First-principles data

HISS run on interstitial H in amorphous In-Ga-Sn-Zn oxide (In:Ga:Sn:Zn = 2:1:1:2), 145-atom sample no. 6, Fermi level at the conduction band minimum, against ½H2 (remark: a learned potential made the glass; not checked against measurements; includes a lasting rearrangement of the glass) finished: formation energy E_f at the most favorable site for OH with two neighboring trapped electrons at charge -1 = 0.05 eV
HISS run on interstitial H in amorphous In-Ga-Zn oxide (In:Ga:Zn = 1:3:6), 154-atom sample no. 3, Fermi level at the conduction band minimum, against ½H2 (remark: a learned potential made the glass; not checked against measurements; includes a lasting rearrangement of the glass) finished: formation energy E_f at the most favorable site for OH with two neighboring trapped electrons at charge -1 = 0.31 eV
HISS run on a-Ga-Zn-O (Ga:Zn = 5:1) containing an H_i defect, realization no. 6 of the 174-atom cell, electron chemical potential at the CBM, atomic reference ½H₂ (remark: a learned potential made the glass; not checked against measurements; includes a lasting rearrangement of the glass) finished: formation energy E_f at the most favorable site for OH with two neighboring trapped electrons at charge -1 = -0.61 eV
HISS run on hydrogen interstitial (H_i) in amorphous SnO₂, realization no. 5 of the 156-atom cell, electron chemical potential at the CBM, atomic reference ½H₂ (remark: a learned potential made the glass; not checked against measurements; includes a lasting rearrangement of the glass) finished: formation energy E_f at the most favorable site for OH with two neighboring trapped electrons at charge -1 = -0.71 eV